Calculated properties

formula, symmetry, case, functional, remark, result
tetragonal LuPd5Al4, "P4/mmm, #123", -, HSE06 hybrid DFT, -, volume 15 Å³/atom
C30H36Br2N2O4, P-1, at 1.5 GPa, rVV10, doubtful: the cell isn't fully relaxed, lowest optical phonon at the zone centre (negative if imaginary) 33.44 cm⁻¹